Measurements on Li2Se (Fm-3m) find a density of 2.91 g/cm³ and a = 6.002 Å (antifluorite). According to PBE, antifluorite Li2Se has a density of 2.855 g/cm³, a mean distance to the nearest neighbour of 2.598 Å, a lattice constant a of 6.000 Å and a mean distance from the Se site to its 8 nearest neighbours of 2.598 Å. At the MACE-MPA-0 (machine-learned potential) level, TaMoC2 (space group P4/mmm) shows a lowest optical phonon at the zone centre (negative if imaginary) of 62.11 cm⁻¹. According to PBEsol, trigonal ScYAl2O6 (space group P-3m1) (+1.6% biaxial strain in the (11-20) plane, other dimensions held) has a theoretical smallest direct gap of 3.970 eV. According to PBE, CsCl-type CaHg (space group Pm-3m) has an elastic constant C44 of 25.90 GPa, a Poisson's ratio (Hill average) of 0.266, a longitudinal speed of sound in a polycrystal of 2.940 km/s, a transverse speed of sound in a polycrystal of 1.659 km/s and an elastic Debye temperature of 182.2 K.